First-principles data

r²SCAN run on BeSe2 (Pa-3, #205), under an applied pressure of 2 GPa finished: ΔH relative to Pnnm = -28.55 meV atom⁻¹
HSE06 run on diindium selenide (P63/mmc, #194), under an applied pressure of 4 GPa (remark: doubtful: it includes the strain energy of another functional's geometry) finished: ΔH relative to Pnnm = -36.95 meV atom⁻¹